Computed values

With GGA-PBE, we obtain for a neutral O vacancy in rutile SnO2 (space group P42/mnm) (24-atom cell, Sn-rich) a defect formation enthalpy ΔH<sub>f</sub> of 1.41 eV.
As measured, InS (orthorhombic, Pnnm) has an electron mass of 0.4 m_e. Calculations on hexagonal indium monosulfide (space group No. 194) with PBE+D3(BJ) yield an effective mass of electrons of 0.14 mₑ.
With r2SCAN+D3(BJ), we obtain for the cubic Cs<sub>2</sub>MoTlF<sub>6</sub> (110) surface (space group No. 225) (d<sub>slab</sub> = 13.5 Å) (remark: doubtful: it includes the strain energy of another functional's geometry) a surface energy γ of 0.30 J/m2.
With SevenNet-l3i5 (machine-learned potential), we obtain for tetragonal Ga<sub>2</sub>AlSbAs<sub>2</sub> (space group No. 119) a ΔH<sub>f</sub> of -0.31 eV per atom.
Calculations on monoclinic AlIn<sub>2</sub>GaPAs<sub>3</sub> (space group No. 6) with GGA-PBE yield a mixing energy relative to In<sub>3</sub>GaPAs<sub>3</sub> and Al<sub>3</sub>GaPAs<sub>3</sub> in the Pm structure of 7.068 meV per atom.
With PBE+D3(BJ), we obtain for a sheet of rhombohedral Ga<sub>2</sub>SeS (space group No. 160) (3 ML) an avg. NN distance r<sub>NN</sub> of 2.419 Å, a vertical height h between the lowest and highest atoms of 20.39 Å and an average spacing between adjacent layers of 7.822 Å.
Calculations on a Zr atom occupying a Nb lattice site (ZrNb) in rhombohedral HfNbCN (space group No. 160) (site fraction 1/7) with SevenNet-l3i5 (machine-learned potential) yield a ΔE<sub>sub</sub> of -1.13 eV.
With GGA-PBEsol, we obtain for the monoclinic ZrTiS<sub>4</sub> (010) surface (space group No. 11) (d<sub>slab</sub> = 3.7 Å) a surface energy γ of 0.37 J/m2.
As measured, bulk MgSiN2 (Pna21) has a band gap of 5.6 eV (X-ray emission and absorption). Calculations on the orthorhombic magnesium silicon nitride (100) surface (space group No. 33) (d<sub>slab</sub> = 10.6 Å) with GGA-PBE yield a calculated E<sub>gap</sub> of 2.13 eV.
Calculations on AlGa3B2P6 (space group Pm) with LAK yield a calculated widest band gap in the vicinity of the Fermi level of 1.405 eV and a calculated E<sub>gap</sub> (HOMO-LUMO) of 1.405 eV.
With GGA-PBE, we obtain for tetragonal Mg<sub>6</sub>HgSn (space group No. 123) a lattice constant a of 4.435 Å and a c-axis lattice parameter of 9.002 Å.
Calculations on a neutral H-site vacancy (v<sub>H</sub>) in a sheet of ZrV<sub>2</sub>O<sub>6</sub>H<sub>2</sub> (33-site supercell) with HSE (remark: doubtful) yield a calculated widest band gap in the vicinity of the Fermi level of 3.438 eV.
With DFT-LDA, we obtain for the (010) surface of ScVSi2 (space group Pmc21) (15.1 Å film) a near-Fermi-level density of states (DOS, window half-width ≈ 0.2 eV) of 0.665 states/eV per atom.
Calculations on orthorhombic MgZnSc<sub>2</sub>Al<sub>2</sub>O<sub>8</sub> (space group No. 44) with GGA-PBEsol yield an average volume per atom of 10.7 A^3/atom.
Calculations on the trigonal ScCuTe<sub>2</sub> (11-20) surface (space group No. 156) (d<sub>slab</sub> = 8.5 Å) with r²SCAN yield a surface energy γ of 0.45 J/m2.
With GGA-PBEsol, we obtain for a N atom occupying an O lattice site (NO) (site 3 of 3) in tetragonal Hf<sub>2</sub>Zr<sub>3</sub>O<sub>10</sub> (space group No. 139) (doped with 5% nitrogen) a calculated widest band gap in the vicinity of the Fermi level of 2.832 eV and a calculated E<sub>gap</sub> (HOMO-LUMO) of 0.000 eV.